First-principles data

Ag2 Ba2 Ni1 O2 Se2 in I4/mmm was studied in DFT (r2SCAN), where its band-gap shift per unit pressure equals 41.1 meV/GPa, its calculated volume deformation potential of the band gap aV equals -2.69 eV, its calculated slope of the minimum direct gap vs. ln(V/V0) equals -2.69 eV, its normalized volume derivative of the magnetic moment, (V/M)(dM/dV) equals 0.06 and its bulk modulus equals 65.3 GPa. Al1 Cr1 Li2 O4 in P2/m was studied in r2SCAN+U, where its band-gap shift per unit pressure equals 8.1 meV/GPa, its calculated volume deformation potential of the band gap aV equals -1.15 eV, its calculated slope of the minimum direct gap vs. ln(V/V0) equals -1.64 eV, its normalized volume derivative of the magnetic moment, (V/M)(dM/dV) equals 0.14 and its bulk modulus equals 143 GPa. Hg3 S4 Tl2 in C2/c was studied in r2SCAN+rVV10, where its band-gap shift per unit pressure equals -65.3 meV/GPa, its calculated volume deformation potential of the band gap aV equals 1.68 eV, its calculated slope of the minimum direct gap vs. ln(V/V0) equals 1.83 eV and its bulk modulus equals 25.7 GPa. Na2Re3S6 in C2/c was studied in DFT (r2SCAN), where its band-gap shift per unit pressure equals 5.0 meV/GPa, its calculated volume deformation potential of the band gap aV equals -0.20 eV, its calculated slope of the minimum direct gap vs. ln(V/V0) equals -0.20 eV and its bulk modulus equals 39.9 GPa. I8 Na6 Pb1 in Fm3̄m was studied in r2SCAN+rVV10, where its band-gap shift per unit pressure equals -83.6 meV/GPa, its calculated volume deformation potential of the band gap aV equals 1.38 eV, its calculated slope of the minimum direct gap vs. ln(V/V0) equals 0.65 eV and its bulk modulus equals 16.5 GPa. Within r2SCAN+U, LuCrO4 in I4122 is found to have a band-gap shift per unit pressure of 1.0 meV/GPa, a calculated volume deformation potential of the band gap aV of -0.14 eV, a calculated slope of the minimum direct gap vs. ln(V/V0) of -0.12 eV, a normalized volume derivative of the magnetic moment, (V/M)(dM/dV) of 0.38 and a bulk modulus of 147 GPa. Ir1 O6 Sr1 Te1 in P312 was studied in DFT (r2SCAN), where its band-gap shift per unit pressure equals -4.3 meV/GPa, its calculated volume deformation potential of the band gap aV equals 0.40 eV, its calculated slope of the minimum direct gap vs. ln(V/V0) equals 0.13 eV, its normalized volume derivative of the magnetic moment, (V/M)(dM/dV) equals 0.10 and its bulk modulus equals 94.0 GPa. Within r2SCAN+rVV10, Ag1 Se4 Sr2 Y1 in P2/m is found to have a band-gap shift per unit pressure of -56.9 meV/GPa, a calculated volume deformation potential of the band gap aV of 3.19 eV, a calculated slope of the minimum direct gap vs. ln(V/V0) of 2.13 eV and a bulk modulus of 56.1 GPa. Ba2 Li2 Se5 Th1 in C2/m was studied in r2SCAN+rVV10, where its band-gap shift per unit pressure equals -69.0 meV/GPa, its calculated volume deformation potential of the band gap aV equals 2.52 eV, its calculated slope of the minimum direct gap vs. ln(V/V0) equals 2.88 eV and its bulk modulus equals 36.6 GPa. Al1 Cr1 F6 In1 in C2 was studied in r2SCAN+U, where its band-gap shift per unit pressure equals -11.1 meV/GPa, its calculated volume deformation potential of the band gap aV equals 0.35 eV, its calculated slope of the minimum direct gap vs. ln(V/V0) equals 0.43 eV, its normalized volume derivative of the magnetic moment, (V/M)(dM/dV) equals 0.01 and its bulk modulus equals 31.8 GPa. beta-PrZnPO in R3̄m was studied in DFT (r2SCAN) (remark: 4f levels left out), where its band-gap shift per unit pressure equals 19.2 meV/GPa, its calculated volume deformation potential of the band gap aV equals -1.97 eV, its calculated slope of the minimum direct gap vs. ln(V/V0) equals -1.97 eV and its bulk modulus equals 103 GPa. Mo2 Te6 W1 in P3m1 was studied in r2SCAN+rVV10, where its band-gap shift per unit pressure equals -43.4 meV/GPa, its calculated volume deformation potential of the band gap aV equals 1.28 eV, its calculated slope of the minimum direct gap vs. ln(V/V0) equals -1.23 eV and its bulk modulus equals 29.4 GPa. Within DFT (r2SCAN), Cd1 K2 O7 P2 in C2/c is found to have a band-gap shift per unit pressure of 80.0 meV/GPa, a calculated volume deformation potential of the band gap aV of -4.75 eV, a calculated slope of the minimum direct gap vs. ln(V/V0) of -4.75 eV and a bulk modulus of 59.4 GPa. Co4 S8 Sn1 in F4̄3m was studied in DFT (r2SCAN), where its band-gap shift per unit pressure equals 1.4 meV/GPa, its calculated volume deformation potential of the band gap aV equals -0.12 eV, its calculated slope of the minimum direct gap vs. ln(V/V0) equals -1.18 eV and its bulk modulus equals 82.0 GPa. Cs2 Cu1 K2 Rb1 Sb2 in R3̄m was studied in r2SCAN+rVV10, where its band-gap shift per unit pressure equals 265 meV/GPa, its calculated volume deformation potential of the band gap aV equals -4.62 eV, its calculated slope of the minimum direct gap vs. ln(V/V0) equals -5.02 eV and its bulk modulus equals 17.5 GPa. Within DFT (r2SCAN), Na₂Zn(SeO₄)₂·2H₂O in P1̄ is found to have a band-gap shift per unit pressure of 47.8 meV/GPa, a calculated volume deformation potential of the band gap aV of -2.28 eV, a calculated slope of the minimum direct gap vs. ln(V/V0) of -2.78 eV and a bulk modulus of 47.7 GPa. Within r2SCAN+rVV10, Mg1 Te2 Zn1 in I4̄2d is found to have a band-gap shift per unit pressure of 110 meV/GPa, a calculated volume deformation potential of the band gap aV of -4.94 eV, a calculated slope of the minimum direct gap vs. ln(V/V0) of -4.94 eV and a bulk modulus of 44.8 GPa. Bi2ZnMnO6 in R3 was studied in r2SCAN+U, where its band-gap shift per unit pressure equals 19.9 meV/GPa, its calculated volume deformation potential of the band gap aV equals -2.21 eV, its calculated slope of the minimum direct gap vs. ln(V/V0) equals -2.19 eV, its normalized volume derivative of the magnetic moment, (V/M)(dM/dV) equals 0.36 and its bulk modulus equals 111 GPa. Within DFT (r2SCAN), CaAgBiS3 in P21/m is found to have a band-gap shift per unit pressure of 43.8 meV/GPa, a calculated volume deformation potential of the band gap aV of -1.98 eV, a calculated slope of the minimum direct gap vs. ln(V/V0) of -2.42 eV and a bulk modulus of 45.1 GPa. Within r2SCAN+rVV10, gold(II) sulfate in Pbca is found to have a band-gap shift per unit pressure of 29.1 meV/GPa, a calculated volume deformation potential of the band gap aV of -0.71 eV, a calculated slope of the minimum direct gap vs. ln(V/V0) of -0.21 eV and a bulk modulus of 24.3 GPa. Within DFT (r2SCAN), B6 Ge2 O16 Sr3 in P1̄ is found to have a band-gap shift per unit pressure of 55.5 meV/GPa, a calculated volume deformation potential of the band gap aV of -4.96 eV, a calculated slope of the minimum direct gap vs. ln(V/V0) of -5.01 eV and a bulk modulus of 89.3 GPa. PbC₁₀N₂H₈Br₂ in C2/m was studied in r2SCAN+rVV10, where its band-gap shift per unit pressure equals -148 meV/GPa, its calculated volume deformation potential of the band gap aV equals 2.11 eV, its calculated slope of the minimum direct gap vs. ln(V/V0) equals 1.59 eV and its bulk modulus equals 14.2 GPa. Within DFT (r2SCAN), TlZn4Sb3O12 in R3 is found to have a band-gap shift per unit pressure of 41.5 meV/GPa, a calculated volume deformation potential of the band gap aV of -5.41 eV, a calculated slope of the minimum direct gap vs. ln(V/V0) of -5.13 eV and a bulk modulus of 130 GPa. Within DFT (r2SCAN), O6 Sr3 V1 in Cmc2₁ is found to have a band-gap shift per unit pressure of -8.0 meV/GPa, a calculated volume deformation potential of the band gap aV of 0.50 eV, a calculated slope of the minimum direct gap vs. ln(V/V0) of 0.50 eV, a normalized volume derivative of the magnetic moment, (V/M)(dM/dV) of 0.13 and a bulk modulus of 62.0 GPa. Within r2SCAN+rVV10, C₅H₆N₄O in P2₁ is found to have a band-gap shift per unit pressure of -129 meV/GPa, a calculated volume deformation potential of the band gap aV of 2.33 eV, a calculated slope of the minimum direct gap vs. ln(V/V0) of 1.08 eV and a bulk modulus of 18.1 GPa. Within DFT (r2SCAN), Ba2Sc2O5 in Pbam is found to have a band-gap shift per unit pressure of 19.0 meV/GPa, a calculated volume deformation potential of the band gap aV of -2.06 eV, a calculated slope of the minimum direct gap vs. ln(V/V0) of -2.04 eV and a bulk modulus of 108 GPa. C₁₂H₈Ag₂N₄ in C2/c was studied in r2SCAN+rVV10, where its band-gap shift per unit pressure equals -140 meV/GPa, its calculated volume deformation potential of the band gap aV equals 3.30 eV, its calculated slope of the minimum direct gap vs. ln(V/V0) equals 1.99 eV and its bulk modulus equals 23.6 GPa. barium hexafluorohafnate in R3̄m was studied in DFT (r2SCAN), where its band-gap shift per unit pressure equals 16.4 meV/GPa, its calculated volume deformation potential of the band gap aV equals -0.91 eV, its calculated slope of the minimum direct gap vs. ln(V/V0) equals -0.91 eV and its bulk modulus equals 55.7 GPa. La1 Mg1 Mn1 O6 Sn1 in Pc was studied in r2SCAN+U, where its band-gap shift per unit pressure equals -30.0 meV/GPa, its calculated volume deformation potential of the band gap aV equals 4.14 eV, its calculated slope of the minimum direct gap vs. ln(V/V0) equals 4.14 eV, its normalized volume derivative of the magnetic moment, (V/M)(dM/dV) equals 0.26 and its bulk modulus equals 138 GPa. Within r2SCAN+rVV10, C₈H₁₀Br₂MnN₄O₂ in C2/c is found to have a band-gap shift per unit pressure of -51.0 meV/GPa, a calculated volume deformation potential of the band gap aV of 0.88 eV, a calculated slope of the minimum direct gap vs. ln(V/V0) of 0.88 eV, a normalized volume derivative of the magnetic moment, (V/M)(dM/dV) of 0.03 and a bulk modulus of 17.3 GPa. Sr2CaWO6 in I4/m was studied in DFT (r2SCAN), where its band-gap shift per unit pressure equals 11.0 meV/GPa, its calculated volume deformation potential of the band gap aV equals -1.38 eV, its calculated slope of the minimum direct gap vs. ln(V/V0) equals -2.47 eV and its bulk modulus equals 126 GPa. tetragonal zircon BiVO4 in I41/amd was studied in DFT (r2SCAN), where its band-gap shift per unit pressure equals -45.5 meV/GPa, its calculated volume deformation potential of the band gap aV equals 5.52 eV, its calculated slope of the minimum direct gap vs. ln(V/V0) equals 5.56 eV and its bulk modulus equals 121 GPa. In experiments on BiVO4 (C2/c), the bulk modulus is 150 GPa.